DFT results

Compound & Space group & Case & Theory & Remark & Si-29 contact hyperfine constant [MHz] & Anisotropic ²⁹Si hyperfine constant b (A∥ = a + 2b) [MHz] \\
\hline
diamond cubic Si & Fd-3m & S on Si's site, charge +1, spin 1/2, about C3v symmetry, nucleus: Si with 4 Si at 2.36 to 2.37 Å, 8.06 Å from the atom with the most spin, mean of 3 alike & r2SCAN on HSE06 geometries & the isotropic part lacks core polarization & -11.5 & -0.38 \\